Calculated properties

intermetallic MnFe₁₄Co in R3m / DFT (r2SCAN) / density 7.86 g/cm³ / energy above competing phases 39 meV/atom / cohesive energy 4.58 eV/atom / states at Fermi level 0.69 per eV per atom
intermetallic MnPtAl in P6₃/mmc, (112̄0)-oriented surface, slab: large / RPBE / adsorption energy of O by RPBE -1.217 eV